{"compound": "CoCp(CO)2 adsorbed on a free monolayer of h-BN", "system": "coverage 0.74 per nm², intact", "method": "r²SCAN+rVV10", "deformation energy of the surface [eV]": 0.01, "deformation energy of the adsorbate [eV]": 0.00, "interaction energy of the deformed adsorbate and surface [eV]": -0.53, "nonlocal dispersion term of the adsorption energy [eV]": -0.34}
{"compound": "a perfect crystal of CsCl-type RhAl", "system": "pulled normal to (111) at 0 K with the lateral lattice held and no shear, in its smallest cell, which allows no slip, tension positive", "method": "DFT-PBEsol", "normal stress (at 30% strain) [GPa]": 30.2, "normal stress (at 33% strain) [GPa]": 29.9, "normal stress (at 36% strain) [GPa]": 29.6}
{"compound": "amorphous Ga-Zn mixed oxide with a molar Ga-to-Zn ratio of 1:1", "system": "Zn atom (neighbours O at 1.87, 1.89 and 2.02 Å; nearest metal Zn at 2.65 Å; 2.58 Å from the defect) at interstitial H (charge +1; as a hydroxyl; nearest metals Zn at 2.2 Å, Ga at 2.3 Å, Zn at 2.4 Å, Zn at 2.6 Å and Ga at 2.6 Å)", "method": "DFT-r2SCAN", "remark": "such values missed their lab check; a learned potential made the glass", "quadrupole coupling C_Q of ⁶⁷Zn [MHz]": 46.4, "field-gradient asymmetry η": 0.75}
{"compound": "Zn/Mo(110), single adatom at a close-packed step", "method": "RPBE", "remark": "the same calculation in r2SCAN+rVV10 missed its lab check on barriers", "hopping barrier on the upper terrace [eV]": 0.182, "hopping barrier along the step's foot [eV]": 0.283, "barrier for descending the step by a hop, from its upper edge [eV]": 0.337, "Ehrlich-Schwoebel barrier by a hop (descent saddle less terrace saddle) [eV]": 0.207}
{"compound": "baddeleyite-type HfO₂", "system": "lanthanum substituting for hafnium adjacent to carbon substituting for oxygen, charge +2, spin 1/2, on the O site with 3 Hf at a mean 2.08 Å, about C1 symmetry, nucleus: La with 7 O at 2.23 to 2.90 Å, part of the defect, 3.22 Å from the atom with the most spin", "method": "PBEsol on HSE06 geometries", "net spin on the atom (in its Voronoi cell) [electrons]": 0.016}
{"compound": "amorphous Ga-Zn mixed oxide with a molar Ga-to-Zn ratio of 1:2", "system": "O atom (bonded to 1 Ga and 3 Zn; 3.10 Å from the defect) at an O vacancy with one H 3.8 Å away (charge -1; as H on metal; the missing O was bonded to 2 Ga and 1 Zn; the metals nearest to the vacant site are Zn at 1.7 Å, Ga at 1.8 Å, Zn at 2.1 Å, Zn at 2.4 Å and Zn at 2.8 Å)", "method": "DFT-r2SCAN", "remark": "such values missed their lab check; a learned potential made the glass; metals trap two of the electrons, and in HSE06 such forms are almost never as stable as charge +1", "quadrupole coupling C_Q of ¹⁷O [MHz]": 1.79, "field-gradient asymmetry η": 0.85}
{"compound": "gas-phase protolysis InCp + HBr → InBr + CpH", "method": "transition-state theory with Eckart tunneling on r²SCAN-D4//ωB97X-D3(BJ)", "remark": "the same calculation in ωB97M-V missed its lab check on rates", "log10 of the rate constant in cm³ molecule⁻¹ s⁻¹ (100 °C, high-pressure limit)": -14.6, "log10 of the rate constant in cm³ molecule⁻¹ s⁻¹ (200 °C, high-pressure limit)": -14.2, "log10 of the rate constant in cm³ molecule⁻¹ s⁻¹ (300 °C, high-pressure limit)": -13.9, "log10 of the rate constant in cm³ molecule⁻¹ s⁻¹ (400 °C, high-pressure limit)": -13.7}
{"compound": "polar Pca2₁ phase of Hf₀.₅Zr₀.₅O₂ with 12.5 cat.% Y and compensating vacancies on 3.12% of O sites", "system": "clamped to the polar phase's (001) plane at 0% biaxial strain, in its own lowest orientation, one quasi-random Hf14Zr14Y4O62 cell", "method": "r²SCAN+rVV10", "volume per cation site [Å³]": 34.21, "mean in-plane stress (positive if tensile) [GPa]": 0.0}